Relaxed structures from a DFT study of a Ge vacancy near the interface of pseudomorphic Ge on Si(001)

They can include metastable forms and reference structures, such as a clean host or a free molecule. Learned potentials proposed many of the starting structures, and made any amorphous part.

A periodic cell (Ge119Si120, charge -2), relaxed in HSE06:
239
Lattice="12.174 0 0 0 12.174 0 0 0 33.8162" pbc="T T T"
Ge 7.915 0.61 0.722
Ge 11.558 1.838 0.709
Ge 3.043 3.044 0.694
Ge 6.701 4.25 0.709
Ge 10.344 5.478 0.722
Ge 1.821 6.699 0.715
Ge 5.479 7.913 0.714
Ge 9.13 9.131 0.718
Ge 0.607 10.349 0.714
Ge 4.264 11.563 0.715
Ge 12.164 0.011 2.169
Ge 3.656 1.228 2.167
Ge 7.299 2.431 2.196
Ge 10.96 3.657 2.196
Ge 2.429 4.86 2.167
Ge 6.095 6.077 2.169
Ge 9.73 7.305 2.192
Ge 1.219 8.527 2.187
Ge 4.866 9.735 2.187
Ge 8.529 10.957 2.193
Ge 1.816 0.639 3.61
Ge 4.269 5.448 3.61
Ge 5.47 1.809 3.657
Ge 9.129 3.044 3.657
Ge 0.615 4.279 3.657
Ge 7.9 6.696 3.656
Ge 11.561 7.921 3.651
Ge 3.043 9.131 3.657
Ge 6.698 10.34 3.651
Ge 10.359 11.566 3.656
Ge 9.722 1.207 5.122
Ge 1.215 2.443 5.111
Ge 4.87 3.645 5.111
Ge 8.537 4.88 5.123
Ge 0.038 6.12 5.128
Ge 3.677 7.262 5.07
Ge 7.287 8.519 5.133
Ge 10.972 9.743 5.133
Ge 2.408 10.999 5.069
Ge 6.048 12.142 5.128
Ge 7.877 0.586 6.58
Ge 11.559 1.815 6.576
Ge 3.043 3.044 6.585
Ge 6.7 4.273 6.576
Ge 10.382 5.502 6.58
Ge 1.874 6.762 6.597
Ge 5.432 7.938 6.593
Ge 9.13 9.131 6.586
Ge 0.654 10.324 6.593
Ge 4.212 11.5 6.597
Ge 3.576 1.177 8.032
Ge 7.277 2.427 8.032
Ge 10.982 3.66 8.033
Ge 2.509 4.91 8.032
Ge 6.12 6.112 8.036
Ge 12.139 12.15 8.036
Ge 9.924 7.372 8.053
Ge 1.734 8.707 8.099
Ge 4.352 9.554 8.099
Ge 8.335 10.889 8.053
Ge 5.428 1.811 9.481
Ge 9.13 3.044 9.478
Ge 0.658 4.277 9.481
Ge 8.006 6.745 9.471
Ge 11.867 8.019 9.479
Ge 6.392 10.243 9.479
Ge 10.253 11.517 9.471
Ge 1.811 0.473 9.569
Ge 4.275 5.615 9.569
Ge 3.544 7.712 10.695
Ge 2.54 10.55 10.696
Ge 9.716 1.199 10.932
Ge 1.228 2.405 10.915
Ge 4.857 3.682 10.915
Ge 8.543 4.889 10.932
Ge 0.095 6.124 10.949
Ge 5.99 12.137 10.948
Ge 7.244 8.505 10.952
Ge 11.015 9.756 10.951
Ge 7.87 0.581 12.372
Ge 11.565 1.822 12.385
Ge 3.043 3.044 12.397
Ge 6.695 4.266 12.385
Ge 10.389 5.507 12.372
Ge 1.974 6.744 12.351
Ge 5.366 7.857 12.355
Ge 9.13 9.131 12.357
Ge 0.719 10.405 12.356
Ge 4.111 11.518 12.351
Ge 3.64 1.194 13.839
Ge 7.295 2.425 13.836
Ge 10.964 3.663 13.836
Ge 2.445 4.894 13.839
Ge 6.071 6.091 13.847
Ge 9.733 7.313 13.842
Ge 1.217 8.527 13.815
Ge 4.869 9.734 13.815
Ge 8.526 10.948 13.842
Ge 0.014 12.17 13.848
Ge 1.822 0.623 15.322
Ge 5.466 1.818 15.3
Ge 9.13 3.044 15.292
Ge 0.62 4.269 15.3
Ge 4.263 5.464 15.322
Ge 7.906 6.692 15.301
Ge 11.574 7.922 15.293
Ge 3.043 9.131 15.29
Ge 6.685 10.34 15.293
Ge 10.353 11.57 15.302
Ge 9.739 1.221 16.77
Ge 1.215 2.446 16.783
Ge 4.87 3.641 16.783
Ge 8.521 4.867 16.769
Ge 12.169 6.092 16.767
Ge 3.65 7.309 16.768
Ge 7.303 8.522 16.769
Ge 10.956 9.74 16.769
Ge 2.435 10.953 16.769
Ge 6.09 12.17 16.767
Si 7.912 0.612 18.178
Si 11.563 1.829 18.183
Si 3.043 3.044 18.19
Si 6.697 4.258 18.183
Si 10.347 5.476 18.178
Si 1.825 6.697 18.176
Si 5.476 7.912 18.178
Si 9.13 9.131 18.176
Si 0.609 10.349 18.178
Si 4.261 11.565 18.176
Si 12.172 0 19.534
Si 3.652 1.214 19.537
Si 7.304 2.434 19.538
Si 10.955 3.653 19.538
Si 2.433 4.874 19.537
Si 6.087 6.088 19.534
Si 9.738 7.304 19.532
Si 1.216 8.522 19.532
Si 4.87 9.74 19.533
Si 8.522 10.958 19.532
Si 1.824 0.607 20.895
Si 5.477 1.827 20.896
Si 9.13 3.044 20.897
Si 0.608 4.261 20.896
Si 4.261 5.48 20.895
Si 7.913 6.697 20.894
Si 11.564 7.912 20.892
Si 3.043 9.131 20.892
Si 6.695 10.349 20.892
Si 10.347 11.565 20.894
Si 6.087 0 22.254
Si 9.739 1.217 22.255
Si 1.217 2.434 22.254
Si 4.868 3.653 22.254
Si 8.52 4.871 22.254
Si 12.172 6.088 22.254
Si 3.652 7.306 22.253
Si 7.304 8.523 22.252
Si 10.955 9.738 22.252
Si 2.433 10.955 22.253
Si 7.913 0.609 23.613
Si 11.565 1.826 23.613
Si 3.043 3.044 23.613
Si 6.694 4.262 23.613
Si 10.347 5.479 23.613
Si 1.825 6.696 23.612
Si 5.478 7.915 23.612
Si 9.13 9.131 23.612
Si 0.608 10.347 23.612
Si 4.26 11.565 23.611
Si 0 -0.001 24.971
Si 3.652 1.217 24.971
Si 7.303 2.435 24.971
Si 10.956 3.652 24.971
Si 2.433 4.87 24.971
Si 6.086 6.088 24.971
Si 9.738 7.305 24.971
Si 1.217 8.522 24.971
Si 4.869 9.74 24.971
Si 8.522 10.957 24.971
Si 1.826 0.608 26.33
Si 5.477 1.827 26.331
Si 9.13 3.044 26.33
Si 0.608 4.261 26.331
Si 4.259 5.48 26.33
Si 7.912 6.697 26.33
Si 11.564 7.913 26.33
Si 3.043 9.131 26.33
Si 6.695 10.349 26.33
Si 10.348 11.565 26.33
Si 6.086 0 27.689
Si 9.739 1.218 27.688
Si 1.217 2.434 27.689
Si 4.868 3.654 27.689
Si 8.52 4.87 27.688
Si -0.001 6.087 27.689
Si 3.652 7.306 27.69
Si 7.304 8.523 27.689
Si 10.956 9.738 27.689
Si 2.434 10.956 27.69
Si 7.913 0.609 29.047
Si 11.565 1.825 29.047
Si 3.043 3.044 29.049
Si 6.694 4.263 29.047
Si 10.346 5.479 29.047
Si 1.825 6.697 29.048
Si 5.478 7.915 29.049
Si 9.13 9.131 29.049
Si 0.607 10.346 29.049
Si 4.26 11.565 29.048
Si 3.652 1.217 30.407
Si 7.303 2.436 30.404
Si 10.956 3.652 30.404
Si 2.433 4.871 30.407
Si 6.088 6.09 30.407
Si 9.738 7.304 30.407
Si 1.216 8.521 30.41
Si 4.869 9.741 30.409
Si 8.522 10.958 30.408
Si 12.171 12.172 30.407
Si 1.824 0.606 31.764
Si 5.479 1.825 31.766
Si 9.129 3.044 31.762
Si 0.606 4.263 31.766
Si 4.261 5.482 31.764
Si 7.913 6.696 31.77
Si 11.562 7.912 31.768
Si 3.043 9.131 31.769
Si 6.697 10.349 31.768
Si 10.346 11.566 31.77
Si 6.09 0.001 33.126
Si 9.734 1.222 33.121
Si 1.213 2.433 33.114
Si 4.872 3.655 33.114
Si 8.525 4.866 33.121
Si 12.169 6.087 33.126
Si 3.651 7.304 33.124
Si 7.304 8.523 33.124
Si 10.955 9.739 33.124
Si 2.435 10.957 33.124

A periodic cell (Ge239Si240), relaxed in HSE06:
479
Lattice="12.174 12.174 0 -12.174 12.174 0 0 0 33.8162" pbc="T T T"
Ge -0.62 1.838 0.693
Ge 3.045 3.057 0.691
Ge -1.831 5.481 0.709
Ge 1.823 6.699 0.712
Ge -6.693 7.91 0.693
Ge 5.476 7.91 0.713
Ge -3.041 9.128 0.7
Ge 9.127 9.134 0.7
Ge 0.609 10.351 0.713
Ge -7.912 11.568 0.693
Ge 4.262 11.562 0.712
Ge -4.261 12.79 0.701
Ge 7.917 12.78 0.709
Ge -0.609 14.003 0.709
Ge 3.041 15.204 0.691
Ge -5.479 16.432 0.709
Ge 6.706 16.423 0.692
Ge -1.827 17.645 0.701
Ge 1.824 18.867 0.693
Ge 0.605 22.525 0.693
Ge -6.075 6.076 2.147
Ge 12.16 12.185 2.147
Ge -8.514 13.407 2.146
Ge 2.426 17.028 2.146
Ge -1.224 3.655 2.176
Ge 2.435 4.87 2.174
Ge -2.444 7.306 2.178
Ge 1.214 8.525 2.182
Ge -7.31 9.736 2.152
Ge 4.872 9.737 2.182
Ge -3.646 10.96 2.155
Ge 8.53 10.955 2.178
Ge 0 12.18 2.179
Ge 3.651 13.391 2.174
Ge -4.871 14.607 2.179
Ge 7.31 14.606 2.176
Ge -1.217 15.828 2.179
Ge -6.088 18.256 2.179
Ge -2.442 19.475 2.155
Ge 1.222 20.699 2.152
Ge -3.044 3.044 3.649
Ge 0.606 4.264 3.634
Ge 4.261 5.467 3.643
Ge -4.275 6.693 3.637
Ge -0.619 7.914 3.642
Ge -9.131 9.131 3.617
Ge 3.043 9.131 3.646
Ge -5.475 10.346 3.601
Ge 6.705 10.347 3.642
Ge -1.832 11.566 3.633
Ge 10.361 11.569 3.637
Ge -10.357 12.816 3.578
Ge 1.825 12.794 3.643
Ge -6.702 13.99 3.636
Ge 5.48 13.998 3.634
Ge -3.044 15.218 3.643
Ge 0.614 16.446 3.636
Ge 4.269 17.62 3.578
Ge -4.256 18.87 3.633
Ge -0.613 20.09 3.601
Ge -9.752 11.002 5.024
Ge 3.664 19.434 5.024
Ge 1.222 2.433 5.089
Ge -3.664 4.873 5.11
Ge 0.001 6.086 5.099
Ge 3.663 7.3 5.104
Ge -4.895 8.533 5.081
Ge 7.329 8.523 5.103
Ge -1.243 9.739 5.103
Ge 2.423 10.962 5.104
Ge -6.096 12.145 5.08
Ge 6.085 12.176 5.099
Ge -2.453 13.381 5.103
Ge 9.75 13.389 5.11
Ge 1.211 14.623 5.109
Ge -7.299 15.813 5.109
Ge 4.864 15.828 5.089
Ge -3.636 17.055 5.103
Ge 0.008 18.29 5.08
Ge -1.194 21.902 5.081
Ge -6.75 7.944 6.523
Ge -7.933 11.507 6.524
Ge 1.845 18.929 6.524
Ge 0.662 22.492 6.523
Ge -0.579 1.797 6.572
Ge -1.821 5.464 6.564
Ge 1.836 6.677 6.563
Ge 5.497 7.925 6.561
Ge -3.08 9.118 6.562
Ge 0.589 10.337 6.561
Ge 4.25 11.584 6.563
Ge -4.292 12.761 6.56
Ge 7.906 12.798 6.565
Ge -0.626 13.998 6.56
Ge -9.125 15.177 6.57
Ge 3.037 15.259 6.57
Ge -5.463 16.438 6.56
Ge 6.665 16.465 6.572
Ge -1.796 17.675 6.56
Ge -3.008 21.318 6.562
Ge -1.195 3.629 8.021
Ge 2.478 4.849 8.021
Ge -6.132 6.147 8.015
Ge -2.448 7.289 8.02
Ge 1.215 8.506 8.019
Ge -7.804 9.571 8.005
Ge 4.87 9.755 8.019
Ge -3.852 10.884 8.026
Ge 8.534 10.973 8.02
Ge -0.088 12.144 8.02
Ge -8.519 13.317 8.014
Ge 3.607 13.413 8.022
Ge -4.877 14.6 8.02
Ge 7.281 14.633 8.022
Ge -1.212 15.836 8.02
Ge 2.431 17.119 8.014
Ge -6 18.292 8.02
Ge -2.236 19.552 8.026
Ge 1.715 20.865 8.005
Ge 0.044 24.289 8.015
Ge -5.795 10.242 9.446
Ge -0.294 20.194 9.446
Ge -3.044 3.044 9.478
Ge 0.674 4.136 9.482
Ge 4.322 5.487 9.474
Ge -4.288 6.705 9.478
Ge -0.601 7.851 9.477
Ge 3.043 9.131 9.476
Ge 6.686 10.411 9.477
Ge -1.952 11.5 9.469
Ge 10.373 11.557 9.478
Ge -10.242 12.466 9.503
Ge 1.764 12.775 9.475
Ge -6.706 13.975 9.473
Ge 5.411 14.126 9.482
Ge -3.044 15.218 9.473
Ge 0.617 16.461 9.473
Ge 4.153 17.97 9.503
Ge -4.136 18.936 9.469
Ge 1.291 2.235 10.924
Ge -3.662 4.876 10.931
Ge 0.031 5.999 10.932
Ge 3.668 7.303 10.932
Ge -4.945 8.52 10.936
Ge 7.325 8.567 10.929
Ge -1.24 9.695 10.929
Ge -9.573 10.458 10.948
Ge 2.417 10.959 10.932
Ge -6.146 12.129 10.935
Ge 6.054 12.263 10.932
Ge -2.46 13.369 10.93
Ge 9.748 13.386 10.931
Ge 1.201 14.622 10.932
Ge -7.29 15.814 10.932
Ge 4.795 16.027 10.924
Ge -3.629 17.067 10.93
Ge 0.058 18.306 10.935
Ge 3.484 19.978 10.947
Ge -1.144 21.915 10.936
Ge -0.587 1.796 12.391
Ge -1.824 5.462 12.39
Ge 1.837 6.677 12.39
Ge -6.754 7.935 12.427
Ge 5.497 7.923 12.388
Ge -3.085 9.125 12.381
Ge 0.589 10.339 12.388
Ge -7.943 11.513 12.427
Ge 4.248 11.585 12.39
Ge -4.292 12.753 12.379
Ge 7.909 12.8 12.39
Ge -0.625 13.995 12.387
Ge -9.119 15.183 12.39
Ge 3.03 15.253 12.39
Ge -5.464 16.442 12.387
Ge 6.672 16.465 12.391
Ge -1.797 17.683 12.379
Ge 1.855 18.923 12.427
Ge -3.004 21.311 12.381
Ge 0.665 22.501 12.427
Ge -1.207 3.636 13.847
Ge 2.435 4.846 13.849
Ge -2.45 7.299 13.841
Ge 1.212 8.511 13.845
Ge 4.873 9.751 13.846
Ge 8.535 10.963 13.841
Ge 3.65 13.416 13.849
Ge -4.874 14.598 13.84
Ge 7.292 14.626 13.847
Ge -1.215 15.838 13.84
Ge 6.088 6.088 13.852
Ge -7.261 9.753 13.927
Ge -3.655 10.952 13.861
Ge -12.146 12.165 13.869
Ge -0.003 12.173 13.852
Ge -8.534 13.368 13.869
Ge 2.445 17.068 13.869
Ge 6.057 18.271 13.869
Ge -2.433 19.484 13.862
Ge 1.172 20.683 13.927
Ge -3.045 3.044 15.307
Ge 0.607 4.256 15.317
Ge 4.26 5.469 15.31
Ge -4.272 6.702 15.313
Ge -0.62 7.913 15.305
Ge -9.131 9.131 15.333
Ge 3.042 9.131 15.305
Ge 6.705 10.349 15.305
Ge -1.826 11.567 15.316
Ge 10.357 11.559 15.313
Ge -10.347 12.787 15.347
Ge 1.825 12.793 15.31
Ge -6.693 13.987 15.313
Ge 5.478 14.005 15.317
Ge -3.045 15.218 15.3
Ge 0.604 16.449 15.313
Ge 4.259 17.648 15.347
Ge -4.263 18.869 15.316
Ge -5.447 10.356 15.371
Ge -0.642 20.079 15.371
Ge 1.213 2.442 16.799
Ge -3.656 4.872 16.775
Ge -0.007 6.089 16.775
Ge 3.648 7.302 16.773
Ge -4.855 8.513 16.808
Ge 7.302 8.524 16.78
Ge -1.217 9.738 16.78
Ge -9.738 10.952 16.802
Ge 2.437 10.96 16.773
Ge -6.08 12.187 16.807
Ge 6.092 12.173 16.775
Ge -2.434 13.398 16.778
Ge 9.741 13.39 16.775
Ge 1.216 14.619 16.778
Ge -7.305 15.817 16.778
Ge 4.872 15.819 16.799
Ge -3.655 17.037 16.778
Ge -0.009 18.249 16.807
Ge 3.65 19.483 16.802
Ge -1.233 21.922 16.808
Si -0.616 1.828 18.193
Si 3.046 3.046 18.193
Si -1.83 5.479 18.185
Si 1.822 6.696 18.181
Si -6.693 7.911 18.201
Si 5.473 7.912 18.182
Si -3.032 9.129 18.202
Si 9.116 9.133 18.202
Si 0.611 10.349 18.182
Si -7.912 11.568 18.201
Si 4.263 11.566 18.181
Si -4.252 12.794 18.2
Si 7.915 12.783 18.185
Si -0.609 14.004 18.186
Si 3.039 15.216 18.193
Si -5.481 16.432 18.186
Si 6.701 16.433 18.193
Si -1.837 17.642 18.2
Si 1.823 18.868 18.201
Si 0.604 22.525 18.201
Si -0.004 0.004 19.549
Si -1.222 3.655 19.543
Si 2.434 4.874 19.541
Si -6.085 6.084 19.549
Si 6.085 6.087 19.537
Si -2.429 7.301 19.549
Si 1.218 8.522 19.537
Si -7.302 9.74 19.55
Si 4.867 9.739 19.537
Si -3.648 10.96 19.545
Si 8.514 10.96 19.549
Si 0 12.175 19.537
Si -8.522 13.395 19.549
Si 3.651 13.388 19.541
Si 7.307 14.606 19.543
Si 2.433 17.041 19.549
Si -2.441 19.476 19.546
Si 1.213 20.696 19.55
Si -4.868 14.615 19.55
Si -1.221 15.82 19.55
Si -3.044 3.044 20.904
Si 0.608 4.262 20.899
Si 4.261 5.481 20.899
Si -4.259 6.695 20.905
Si -0.603 7.911 20.904
Si -9.132 9.131 20.904
Si 3.042 9.131 20.898
Si -5.475 10.349 20.904
Si 6.688 10.351 20.904
Si -1.823 11.566 20.902
Si 10.344 11.567 20.905
Si -10.35 12.786 20.905
Si 1.824 12.78 20.899
Si -6.695 14.002 20.905
Si 5.477 14 20.899
Si -3.044 15.218 20.912
Si 0.606 16.433 20.905
Si 4.261 17.65 20.905
Si -4.266 18.869 20.902
Si -0.614 20.087 20.904
Si 1.217 2.438 22.261
Si -3.653 4.869 22.262
Si 0.004 6.086 22.261
Si 3.653 7.306 22.258
Si -4.868 8.522 22.261
Si 7.301 8.523 22.258
Si -1.216 9.738 22.259
Si -9.74 10.958 22.26
Si 2.432 10.955 22.258
Si -6.085 12.175 22.261
Si 6.082 12.176 22.261
Si -2.435 13.389 22.263
Si 9.738 13.393 22.262
Si 1.216 14.606 22.259
Si -7.304 15.829 22.259
Si 4.868 15.824 22.261
Si -3.653 17.047 22.263
Si -0.003 18.261 22.261
Si 3.651 19.478 22.26
Si -1.221 21.914 22.26
Si -0.609 1.827 23.618
Si 3.044 3.045 23.617
Si -1.825 5.477 23.616
Si 1.829 6.695 23.617
Si -6.696 7.912 23.616
Si 5.477 7.915 23.617
Si -3.042 9.129 23.617
Si 9.127 9.132 23.617
Si 0.608 10.346 23.617
Si -7.913 11.565 23.617
Si 4.256 11.566 23.617
Si -4.261 12.781 23.62
Si 7.91 12.784 23.616
Si -0.609 13.999 23.619
Si 3.041 15.216 23.617
Si -5.479 16.436 23.619
Si 6.694 16.434 23.618
Si -1.828 17.655 23.62
Si 1.824 18.87 23.617
Si 0.607 22.523 23.616
Si 0 0.001 24.974
Si -1.217 3.653 24.975
Si 2.437 4.87 24.975
Si -6.089 6.087 24.974
Si 6.087 6.089 24.974
Si -2.435 7.303 24.973
Si 1.218 8.521 24.974
Si -7.305 9.738 24.974
Si 4.867 9.741 24.974
Si -3.653 10.954 24.976
Si 8.52 10.959 24.973
Si -0.001 12.172 24.974
Si -8.52 13.392 24.973
Si 3.648 13.391 24.975
Si -4.87 14.609 24.975
Si 7.302 14.609 24.975
Si -1.219 15.826 24.975
Si 2.432 17.043 24.973
Si -2.436 19.481 24.975
Si 1.216 20.697 24.974
Si -3.044 3.044 26.33
Si 0.61 4.261 26.331
Si 4.262 5.479 26.333
Si -4.262 6.695 26.33
Si -0.609 7.911 26.33
Si -9.131 9.131 26.331
Si 3.043 9.131 26.331
Si -5.479 10.346 26.332
Si 6.694 10.35 26.33
Si -1.827 11.563 26.332
Si 10.347 11.566 26.33
Si -10.346 12.783 26.33
Si 1.823 12.782 26.332
Si -6.695 14 26.332
Si 5.475 14 26.331
Si -3.044 15.218 26.332
Si 0.607 16.435 26.332
Si 4.258 17.652 26.33
Si -4.262 18.872 26.332
Si -0.61 20.09 26.332
Si 1.22 2.435 27.687
Si -3.653 4.869 27.688
Si 0.001 6.087 27.688
Si 3.653 7.306 27.689
Si -4.87 8.52 27.689
Si 7.303 8.525 27.688
Si -1.217 9.736 27.688
Si -9.739 10.957 27.689
Si 2.433 10.956 27.689
Si -6.087 12.173 27.688
Si 6.084 12.175 27.688
Si -2.435 13.39 27.688
Si 9.738 13.392 27.688
Si 1.215 14.608 27.689
Si -7.303 15.827 27.689
Si 4.866 15.826 27.687
Si -3.653 17.045 27.688
Si -0.002 18.262 27.688
Si 3.65 19.478 27.689
Si -1.219 21.915 27.689
Si -0.607 1.827 29.042
Si 3.044 3.045 29.046
Si -1.826 5.479 29.043
Si 1.827 6.697 29.045
Si -6.697 7.912 29.045
Si 5.478 7.916 29.046
Si -3.043 9.129 29.046
Si 9.128 9.132 29.046
Si 0.607 10.345 29.046
Si -7.912 11.566 29.046
Si 4.258 11.565 29.045
Si -4.26 12.782 29.045
Si 7.911 12.783 29.044
Si -0.61 13.999 29.046
Si 3.041 15.216 29.045
Si -5.478 16.437 29.046
Si 6.693 16.435 29.042
Si -1.828 17.653 29.045
Si 1.824 18.869 29.046
Si 0.608 22.523 29.045
Si -0.001 0.002 30.401
Si -1.216 3.652 30.398
Si 2.435 4.872 30.403
Si -6.087 6.085 30.401
Si 6.087 6.091 30.402
Si -2.433 7.304 30.403
Si 1.218 8.521 30.405
Si -7.304 9.739 30.402
Si 4.867 9.741 30.405
Si -3.65 10.956 30.402
Si 8.518 10.958 30.403
Si -0.002 12.17 30.402
Si -8.522 13.394 30.402
Si 3.65 13.389 30.403
Si -4.869 14.609 30.4
Si 7.301 14.609 30.399
Si -1.219 15.826 30.4
Si 2.433 17.042 30.402
Si -2.438 19.479 30.402
Si 1.216 20.696 30.402
Si -3.044 3.044 31.751
Si 0.607 4.265 31.761
Si 4.262 5.485 31.76
Si -4.26 6.694 31.758
Si -0.607 7.913 31.764
Si -9.131 9.131 31.759
Si 3.043 9.131 31.765
Si -5.476 10.349 31.759
Si 6.692 10.349 31.764
Si -1.826 11.566 31.765
Si 10.345 11.567 31.758
Si -10.349 12.787 31.758
Si 1.824 12.777 31.76
Si -6.695 14.003 31.759
Si 5.478 13.996 31.76
Si -3.044 15.218 31.759
Si 0.606 16.432 31.759
Si 4.261 17.648 31.758
Si -4.263 18.87 31.765
Si -0.612 20.086 31.759
Si 1.215 2.44 33.111
Si -3.647 4.866 33.107
Si -0.002 6.088 33.12
Si 3.65 7.306 33.12
Si -4.867 8.521 33.109
Si 7.299 8.522 33.117
Si -1.213 9.739 33.117
Si -9.741 10.96 33.108
Si 2.436 10.956 33.12
Si -6.085 12.177 33.109
Si 6.088 12.173 33.12
Si -2.433 13.395 33.115
Si 9.732 13.395 33.107
Si 1.213 14.602 33.109
Si -7.301 15.834 33.109
Si 4.871 15.821 33.111
Si -3.655 17.04 33.115
Si -0.003 18.258 33.109
Si 3.653 19.475 33.108
Si -1.221 21.914 33.109
